[LDA on r²SCAN+rVV10 geometries] freestanding (001)-oriented ZrO₂ thin film 6 cation layers thick, cut from the ferroelectric orthorhombic Pca2_1 phase, polar axis along c, uptake of 1 H₂O per face per 27 Å² cell, face polarity as cut (remark: the same calculation in r2SCAN+rVV10 missed its lab check; the film left that phase as it relaxed, and what it became depends on the search; rough, as the bare film leaves this phase): adsorption energy per H₂O relative to the bare film (negative if favorable) = -2.471 eV
[r²SCAN+rVV10] freestanding (011)-oriented Hf₀.₅Zr₀.₅O₂ thin film 8 cation layers thick, cut from the ferroelectric orthorhombic Pca2_1 phase, 1 O removed per 37 Å² on each side and 2 F added for each one removed, polar axis along [001], Hf and Zr on alternating planes, faces identified by the as-cut polarization (remark: not checked against measurements; the film left that phase as it relaxed, and what it became depends on the search; rough, as the bare film leaves this phase): oxygen-to-fluorine substitution energy of the bare film per O replaced by 2 F (reactant HF, byproduct H₂O, negative if favorable) = -2.324 eV
[r²SCAN+rVV10] freestanding (111)-oriented HfO₂ thin film 3 cation layers thick, cut from the ferroelectric orthorhombic Pca2_1 phase, c as the polar axis, uptake of 4 H₂O per surface in a 45 Å² cell (remark: this method missed its lab check; includes the effect of the field from its faces' net charge): adsorption energy per H₂O relative to the bare film (negative if favorable) = -1.338 eV